Computed values

ilmenite-type ZnSiO3 in R-3 by DD-RSH-CAM -> calculated widest gap in the density of states around EF 7.874 eV, calculated gap between the highest occupied and lowest unoccupied levels 7.874 eV
In2GaP3 in Pmm2 by mBJ -> calculated widest gap in the density of states around EF 1.768 eV, calculated gap between the highest occupied and lowest unoccupied levels 1.768 eV
Fe7GaAl4 in P-3m1, (10-10) facet, 7.0 Å slab by DFT-LDA (remark: doubtful: the cells may differ in a second way, such as a distortion that only some of them made, so their differences needn't come from the stated change) -> net spin moment 1.2 μB per atom
CuNiO2 in C2/m, (100) surface, 4.8 Å film by DFT (PBEsol) -> work function φ 5.0 eV
RuPtAl4 in R-3m by PET-OMAD-S (machine-learned potential) -> bulk elastic modulus 123 GPa
Zr3Pt2AuAl3 in P-62m by PET-MAD-S 1.6 (machine-learned potential) (remark: doubtful: it relaxed to a cell whose proportions differ from the given one's by over 8%; without LO-TO splitting) -> highest-frequency Γ mode without LO–TO splitting 299 1/cm
Hf3Mo2Pd in Cmmm, (010) facet, 13.7 Å slab by DFT-LDA -> mean density of states in a window of roughly ±0.2 eV centred on EF 1.026 states/eV per atom
TaWS3Se, neutral S vacancy defect (site 2 of 3) in a sheet, 36-atom supercell by DFT (r2SCAN) -> thickness d from the bottommost to the topmost atom 3.344 Å, average nearest-neighbor outward relaxation at the defect site -0.069 Å, largest displacement of a host atom 0.180 Å
Zr2CoNiPd2Ge3 in Amm2 by rSCAN -> mean density of states in a window of roughly ±0.4 eV centred on EF 0.586 states/eV per atom
HfPtGe in P-62m, (10-10) facet, 11.6 Å slab by HISS (remark: doubtful: it includes the strain energy of another functional's geometry) -> surface formation energy 2.5 J/m^2
WInO4 in Cmmm by DFT (PBEsol) (remark: without LO-TO splitting) -> highest-frequency Γ mode without LO–TO splitting 786 1/cm
CdHg3ZnTe5 in R3m, substitutional Se impurity at the Te site (site 4 of 5), substituted fraction x = 1/20 by hybrid DFT (HSE06) -> calculated widest gap in the density of states around EF 0.358 eV, calculated gap between the highest occupied and lowest unoccupied levels 0.358 eV